Calculated properties

At the DFT (PBEsol) level, YNbO₄ (yttrium orthoniobate) [P4̄m2] (remark: doubtful) shows an electron effective mass m* of 0.60 m_0.
At the hybrid DFT (HSE06) level, K₂OsCl₄Br₂ [Imm2] (pressurized to 2 GPa) shows a largest local magnetic moment (spin contribution) of 1.603 Bohr magnetons.
At the PET-OMat-S (machine-learned potential) level, WIrO6 [P4/mmm] (+1.2% uniaxial strain along [001]) shows an average volume per atom of 14 Å^3/atom.
At the PBE+D3(BJ) level, Zr₂SeTe₃ [Pm] (lattice parameters set to Mo₂SeTe₃ values) shows an electronic DOS in a window of about ±0.4 eV centered on the Fermi energy of 0.442 states/eV per atom.
At the MACE-MPA-0 (machine-learned potential) level, HfSi₂O₆ [C222] shows an average volume per atom of 17 Å^3/atom.
At the DFT (r2SCAN) level, MnRuPt₃Ni₃ [P4mm] shows a total magnetic moment per atom of 1.2 Bohr magnetons per atom.
According to r2SCAN+D3(BJ), Ba₂AlTaO₆ (barium aluminum tantalate) [Fm3̄m] (input cell with Fm-3m symmetry) has a computed direct gap E_g,dir of 4.151 eV.
According to hybrid DFT (HSE06), Sc₈AlGaN₁₀ [R3̄m] has a computed direct gap E_g,dir of 2.317 eV.